Computed values

At the rev-vdW-DF2 level, Hf/N-terminated HfN(100) with adsorbed HfHF shows a q_ads (Bader) of -0.37 e, a ΔΦ upon adsorption (1 adsorbate per 1.03 nm²) of 0.17 eV and an ω_max of the adsorbate (harmonic) of 1288 1/cm.

According to rev-vdW-DF2, CCCC(C)O on θ-CuAl2(101), Al/Cu termination has a q_ads (Bader) of -4.25 e, a ΔΦ upon adsorption (1 adsorbate per 1.41 nm²) of 0.15 eV and an ω_max of the adsorbate (harmonic) of 1755 1/cm.

At the r2SCAN+rVV10 level, Pt(MeCp)Me3 adsorbed on Ru(0001), with a quarter layer of O in hcp hollows (2×2) (coverage 0.99 per nm², intact) (remark: partly dissociated, with a bond stretched by over 18%) shows an adsorbate net charge from Bader analysis of -0.33 e and a Φ(with adsorbate) − Φ(without adsorbate) of -0.95 eV.

At the r2SCAN+rVV10 level, AsH3 adsorbed on an α-cristobalite SiO2(101) slab carrying 4.9 F per nm² (coverage 0.61 per nm², intact) shows an adsorbate net charge from Bader analysis of 0.03 e and a ΔE_vac on adsorption of -0.10 eV.

At the rev-vdW-DF2 level, adsorbed CHCHCCHCC on Ir(100) shows a q_ads (Bader) of -0.91 e, a ΔΦ upon adsorption (1 adsorbate per 1.19 nm²) of -0.69 eV and an ω_max of the adsorbate (harmonic) of 3023 1/cm.

At the rev-vdW-DF2 level, cyclo-[C(CHCH2)CHCHCHCH] on Al-terminated Ni2Al3(10-11) shows a q_ads (Bader) of -2.13 e, a ΔΦ upon adsorption (1 adsorbate per 1.21 nm²) of -0.16 eV and an ω_max of the adsorbate (harmonic) of 3117 1/cm.

According to r2SCAN+rVV10, Ti(OiPr)4 adsorbed on bare MgO(100) (coverage 0.57 per nm², intact) has an adsorbate net charge from Bader analysis of -0.50 e and a ΔE_vac on adsorption of -0.20 eV.

According to rev-vdW-DF2, Si2H6 adsorbed on Si-terminated CoSi2(111) with 4.0 Cp groups per nm² adsorbed beforehand (1.49 nm² cell) (remark: the layer has a lower arrangement that the search missed) has a q_ads (Bader) of 0.01 e, a change in surface work function after adsorption of -0.01 eV and an ω_max of the adsorbate (harmonic) of 2175 1/cm.

At the rev-vdW-DF2 level, Ru(Me-amd)2(CO)2 adsorbed on Al-terminated RuAl(100) precovered with 22.3 Ru per nm² (1.61 nm² cell, Me-amd: N,N'-dimethylacetamidinate) (remark: an adsorbed state may be short-lived; the search may have missed a lower arrangement of the layer) shows a q_ads (Bader) of -1.25 e, a change in surface work function after adsorption of -0.95 eV and an ω_max of the adsorbate (harmonic) of 3087 1/cm.

At the rev-vdW-DF2 level, Si2Cl6 adsorbed on Ni/Si-terminated NiSi(111) precovered with 1.9 Me-amd per nm² (1.54 nm² cell, Me-amd: N,N'-dimethylacetamidinate) (remark: the search may have missed a lower arrangement of the layer) shows a q_ads (Bader) of -0.06 e, a change in surface work function after adsorption of 0.23 eV and an ω_max of the adsorbate (harmonic) of 591 1/cm.

At the rev-vdW-DF2 level, CH3 adsorbed on Ru/Si-terminated CsCl-type RuSi(110) precovered with 16.5 Ru per nm² (0.97 nm² cell) (remark: the program warned about an electronic state) shows a q_ads (Bader) of -0.21 e, a change in surface work function after adsorption of -0.38 eV and an ω_max of the adsorbate (harmonic) of 2995 1/cm.

At the rev-vdW-DF2 level, Al(CH2CHCH2)(N(CH3)2) on NiAl(100), Al termination shows a q_ads (Bader) of -1.35 e, a ΔΦ upon adsorption (1 adsorbate per 1.0 nm²) of -0.37 eV and an ω_max of the adsorbate (harmonic) of 2995 1/cm.

According to rev-vdW-DF2, atomic Si adsorbed on Si-terminated Mo3Si(110) precovered with 8.9 C per nm² (1.35 nm² cell) (remark: the surface itself rearranges; the layer rearranges into a higher form than its reference, and a lower one may exist; an adsorbed atom has sunk below the surface; an adsorbed state may be short-lived; may include a further rebuilding of the surface) has a q_ads (Bader) of -0.32 e, a change in surface work function after adsorption of -0.05 eV and an ω_max of the adsorbate (harmonic) of 397 1/cm.

According to rev-vdW-DF2, CH3CHI* on (CH3)3CN-precovered Mo(110), 2.9 (CH3)3CN nm⁻² (1.75 nm² cell) has a q_ads (Bader) of -0.43 e, a change in surface work function after adsorption of 0.16 eV and an ω_max of the adsorbate (harmonic) of 2987 1/cm.

At the rev-vdW-DF2 level, RhCp(CO)2 adsorbed on Rh(111) precovered with 7.6 CO per nm² (1.57 nm² cell) shows a q_ads (Bader) of 0.30 e, a change in surface work function after adsorption of -0.94 eV and an ω_max of the adsorbate (harmonic) of 3188 1/cm.

According to rev-vdW-DF2, SiH3SiH2SiH2/C54-TiSi2(111) (Si termination, C6H6 precoverage 1.7 nm⁻²) (1.82 nm² cell) (remark: an adsorbed state may be short-lived) has a q_ads (Bader) of -0.59 e, a change in surface work function after adsorption of 0.24 eV and an ω_max of the adsorbate (harmonic) of 2107 1/cm.